- Tm-Zn compound TmZn2 in Imma: r²SCAN unscreened plasma energy of the conduction electrons 4.51 eV, minimum unscreened plasma energy over polarizations 4.00 eV, lowest plasmon energy 13.63 eV, plasmonic quality factor −ε_1/ε_2 at 633 nm 0.65, percentage of solar radiation absorbed by an opaque slab 37 %, daylight transmittance of a 10 nm film 38 %
- PdAu3 in Pmmn: r²SCAN unscreened plasma energy of the conduction electrons 6.66 eV, minimum unscreened plasma energy over polarizations 6.38 eV, lowest plasmon energy 22.62 eV, plasmonic quality factor −ε_1/ε_2 at 633 nm 0.37, percentage of solar radiation absorbed by an opaque slab 34 %, daylight transmittance of a 10 nm film 30 %